Calculated properties

* CsLiTeSe (P3m1): DFT (PBEsol) enthalpy of formation -0.72 eV per atom
* In3B5P6As2 (R3m): DFT (PBEsol) enthalpy of formation -0.02 eV per atom
* Pt2Ni2AgRu3 (I4mm): DFT-LDA (remark: doubtful: it includes the strain energy of another functional's geometry) enthalpy of formation 0.23 eV per atom
* In5GaP6 (P3m1): DFT-LDA (remark: doubtful: it includes the strain energy of another functional's geometry) enthalpy of formation -0.23 eV per atom
* TiNbZn4 (F-43m): OFR2 (remark: doubtful: it includes the strain energy of another functional's geometry) enthalpy of formation -0.18 eV per atom
* Hf6CoTe2 (P-62m): WC (remark: doubtful: it includes the strain energy of another functional's geometry) enthalpy of formation -0.51 eV per atom
* Ge4Se5S (C2/m): DFT (PBEsol) enthalpy of formation -0.20 eV per atom
* Sc4GeTe3 (Pm-3m), Immm order with 50% unlike pairs: DFT (PBEsol) enthalpy of formation -1.09 eV per atom
* C26H8I2F14N2O4 (P-1): SevenNet-l3i5+D3(BJ) (machine-learned potential) enthalpy of formation -0.68 eV per atom
* RuPdSb (F-43m): MS1 enthalpy of formation -0.10 eV per atom
* Sr2Sb2O2Se3 (C2/m): HSE06 hybrid DFT enthalpy of formation -1.58 eV per atom
* MgTa2S4 (Imm2): r2SCAN meta-GGA enthalpy of formation -1.33 eV per atom